When corundum-type Ti2O3 is calculated with PBEsol, the heat of formation is -3.04 eV atom⁻¹. In the lab, it shows a formation enthalpy of -1520.9 kJ/mol (β, 298 K).